| crystal | space group | functional | formation energy per atom [eV atom⁻¹] | lab value |
|---|---|---|---|---|
| γ-trigermanium tetranitride | - | rev-vdW-DF2 | -0.07 | Ge3N4 (phase not stated): formation enthalpy = -65.3 kJ/mol (298 K) |
| Au₂Mo₃ | I4/mmm | optB86b-vdW | 0.17 | - |